{"compound": "SnAgFrCl4F2", "space_group": "C2", "method": "r2SCAN+SOC", "remark": "doubtful: the cell and its end members may not have kept one structure", "mixing energy relative to FrAgSnF6 and FrAgSnCl6 in the P312 structure [meV atom⁻¹]": -24.55}